First-principles data

Ta2AlO6 (P4_2/mnm), (100) surface, slab thickness = 7.0 Å by r2SCAN+rVV10 -> specific surface energy 1.48 J m-2